Calculated properties

Calculations on BaLaPSe [R3m] (cell parameters taken from SrLaPSe) with PBEsol+D3(BJ) yield a hole conductivity effective mass (directional harmonic mean) of 0.534 m_e. Calculations on argon (Ar) [Fm3̄m] (at p = 4.5 GPa) with rVV10 (remark: doubtful) yield a hole conductivity effective mass (directional harmonic mean) of 1.458 m_e. With DFT (LDA), we obtain for AsAu₂Cs₄P [Amm2] a hole conductivity effective mass (directional harmonic mean) of 0.712 m_e. Calculations on Cd₃STe₂ [Imm2] ((001) plane strained biaxially by -1%) with r²SCAN+rVV10 (remark: doubtful) yield a hole conductivity effective mass (directional harmonic mean) of 0.226 m_e. Calculations on B₄Ga₃O₁₂Y [R32] (at p = 16 GPa) with DFT-PBEsol (remark: doubtful) yield a hole conductivity effective mass (directional harmonic mean) of 3.949 m_e. With DFT (LDA), we obtain for AsBr₂ClSr₃ [P4/mmm] a hole conductivity effective mass (directional harmonic mean) of 0.357 m_e. With r²SCAN+rVV10, we obtain for carbon bisulfide (CS₂) [P4₂/mnm] (at p = 1.5 GPa) (remark: doubtful) a hole conductivity effective mass (directional harmonic mean) of 0.808 m_e. Calculations on Br₆CaK₂Pb [Fm3̄m] with DFT (r2SCAN) yield a hole conductivity effective mass (directional harmonic mean) of 1.120 m_e. With r²SCAN+D3(BJ), we obtain for carbon diselenide (CSe₂) [Cmce] (at p = 3 GPa) a hole conductivity effective mass (directional harmonic mean) of 0.462 m_e. Calculations on Ag₄GeS₆Si [Cm] (at p = 8 GPa) with DFT-PBEsol yield a hole conductivity effective mass (directional harmonic mean) of 0.746 m_e. Calculations on S₃SeSn₂ [P1̄] (-3.6% biaxial (001) strain at constant perpendicular cell length) with r²SCAN+D3(BJ) yield a hole conductivity effective mass (directional harmonic mean) of 0.592 m_e, an E_strained − E_unstrained of 20.15 meV per atom and an avg. in-plane stress (+ = tension) of -4.014 GPa. With rVV10, we obtain for ZrSHCl [R3m] a hole conductivity effective mass (directional harmonic mean) of 0.907 m_e, a modulus of rigidity (Hill average) of 25.97 GPa, a Hill-averaged Young's modulus of 65.72 GPa, a stiffness matrix element C11 of 164.8 GPa and a stiffness matrix element C12 of 49.38 GPa. With DFT (LDA), we obtain for C₁₀H₆Tl₂F₄N₄ [C2/m] (at p = 3 GPa) (remark: doubtful) a hole conductivity effective mass (directional harmonic mean) of 2.083 m_e. Calculations on K2Li2HfS4 [C2/m] (+1.12% shear strain between [010] and [001]) with hybrid DFT (HSE06) (remark: doubtful) yield a hole conductivity effective mass (directional harmonic mean) of 0.720 m_e. With hybrid DFT (HSE06), we obtain for O₈TiZr₃ [P4̄3m] (remark: doubtful) a hole conductivity effective mass (directional harmonic mean) of 2.301 m_e. Calculations on Cl₄Li₂Mn [I4̄2m] with DFT-PBEsol (remark: doubtful) yield a hole conductivity effective mass (directional harmonic mean) of 2.602 m_e. With DFT-PBEsol, we obtain for Ca₃F₂Sn [Cmcm] (remark: doubtful) a hole conductivity effective mass (directional harmonic mean) of 0.989 m_e. Calculations on F₄HLi₅ [R3̄m] (+4.5% biaxial (0001) strain at constant perpendicular cell length) with DFT-PBEsol yield a hole conductivity effective mass (directional harmonic mean) of 1.558 m_e, an E_strained − E_unstrained of 15.21 meV per atom and an avg. in-plane stress (+ = tension) of 6.141 GPa. Calculations on GeHgO₆Te [P312] with SCAN yield a hole conductivity effective mass (directional harmonic mean) of 0.926 m_e. With r²SCAN+D3(BJ), we obtain for HfPt2S6 [P-31m] a hole conductivity effective mass (directional harmonic mean) of 0.705 m_e, a modulus of rigidity (Hill average) of 15.21 GPa, a Hill-averaged Young's modulus of 40.34 GPa, a stiffness matrix element C11 of 126.2 GPa and a stiffness matrix element C12 of 43.96 GPa. With DFT (r2SCAN), we obtain for a sheet of ScAlCl6 (+0.75% biaxial strain in its plane) (remark: doubtful) a hole conductivity effective mass (directional harmonic mean) of 1.607 m_e. Calculations on GaIrLiNb [F4̄3m] with LDA (VWN) yield a hole conductivity effective mass (directional harmonic mean) of 0.233 m_e. Calculations on La₂N₄NbO₂Ta [Pm] (cell parameters taken from Y₂TaNbN₄O₂) with DFT-PBEsol yield a hole conductivity effective mass (directional harmonic mean) of 1.176 m_e. With MGGAC, we obtain for diphosphorus trisulfide (P₂S₃) [Pnma] a hole conductivity effective mass (directional harmonic mean) of 0.761 m_e and a median optical transition energy E_med of 4.113 eV. Calculations on zircon-type LuVO4 [I41/amd] (+0.5% uniaxial strain along [110]) with HLE16 (remark: doubtful) yield a hole conductivity effective mass (directional harmonic mean) of 5.351 m_e. Calculations on C8H6Te2 [P21/c] (at 2 GPa) with DFT (r2SCAN) yield a hole conductivity effective mass (directional harmonic mean) of 0.816 m_e. Calculations on carbon dioxide-I (at p = 0.5 GPa) with MS2 (remark: doubtful) yield a hole conductivity effective mass (directional harmonic mean) of 4.866 m_e. With rev-vdW-DF2, we obtain for WMo3Se8 [P-6m2] (-3% biaxial strain in the (0001) plane, other dimensions held) (remark: doubtful) a hole conductivity effective mass (directional harmonic mean) of 0.721 m_e. With DFT (r2SCAN), we obtain for Na2LiWO3H3 [R3] (remark: doubtful) a hole conductivity effective mass (directional harmonic mean) of 8.806 m_e. With DFT (LDA), we obtain for C₁₆H₁₀ZnN₄S₄ [C2] (+2% biaxial (010) strain at constant perpendicular cell length) a hole conductivity effective mass (directional harmonic mean) of 4.486 m_e. With PBEsol+SOC, we obtain for BaMgO₂ [P4/nmm] (remark: doubtful) a hole conductivity effective mass (directional harmonic mean) of 1.426 m_e. With r²SCAN+D3(BJ), we obtain for C7H10NO5P [P-1] (at 2 GPa) a hole conductivity effective mass (directional harmonic mean) of 1.927 m_e.